[HSE06+D3(BJ)] Hf4Ni4BiSb3 (Fmm2): volume = 19.6 Å³/atom
[SG4] AgMgPS2O2 (C2) (remark: doubtful): hole mass (harmonic mean over directions) = 1.764 m_e
[HSE06] Ba2CdS3 (Pnma): mean electron mass = 0.43 m_e
[PET-OMat-S (machine-learned potential)] Lu3NiGa2Zn3 (P-62m): shear modulus (Hill average) = 45.41 GPa, Young's modulus (Hill average) = 114.6 GPa, elastic constant C11 = 130.4 GPa, elastic constant C12 = 44.36 GPa, elastic constant C13 = 64.03 GPa, elastic constant C33 = 117.8 GPa
[rSCAN] LiFeBr2I2 (C2), under biaxial strain of -0.75% in the (001) plane: largest spin moment on one atom = 3.715 μB
[r2SCAN] NbGeO4 (Cmmm): lattice constant a = 6.546 Å, lattice constant b = 6.655 Å, lattice constant c = 2.907 Å, density = 6.018 g/cm³, mean distance to the nearest neighbour = 1.913 Å, shortest distance from Nb to its first shell of neighbours = 2.018 Å
[MACE-MPA-0 (machine-learned potential)] ZnGa2GeO6 (P-6m2): volume = 11.4 Å³/atom
[PBEsol] Zr4MnPdP2 (Pm): net moment = 0.20 μB/atom